Pd2Ga [Pnma]
functional: r2SCAN+rVV10
majority-minus-minority spin polarisation of the current: 0.0 %
v_F (rms): 5.56 10⁵ m/s
smallest unscreened plasma frequency for any polarisation direction: 3.47 eV
ρλ product: 13.2 10⁻¹⁶ Ω m²
(ρλ)_min (best transport axis): 10.8 10⁻¹⁶ Ω m²
resistivity–mean free path product along the least favorable axis: 22.5 10⁻¹⁶ Ω m²

Lu2YS4 [Cmmm, No. 65], wavelength: 633, thickness: 10
functional: PBEsol, from the optical spectrum
plasma frequency of the Drude term: 4.03 eV

IrTe2 [P-3m1]
functional: anisotropic Eliashberg theory in PBEsol
anisotropic Eliashberg T_c: 3.8 K

LuCI [P2_1/c, No. 14]
functional: r2SCAN+rVV10
bandwidth of hyperbolic dispersion: 0.80 eV
CIE 1976 a,b chroma: 13
CIELAB L*: 54
a*: 7
CIELAB b*: 11
solar-weighted absorptance of a planar surface: 65 %